According to MACE-MPA-0 (machine-learned potential), Ni5Fe4 (I4/mmm) has a compression modulus of 181 GPa.